Within HSE06 hybrid DFT, a H–Ti defect pair (H_i–Ti_Si) in 4H-SiC (4H polytype, quasi-cubic silicon site, 0 charge state, spin-1/2, approximately Cs symmetry) (remark: this charge is never the stable one) is found to have a net spin on all the C atoms of 0.10 electrons, a net spin on all the H atoms of 0.05 electrons, a net spin on all the Si atoms of 0.09 electrons and a net spin on all the Ti atoms of 0.76 electrons.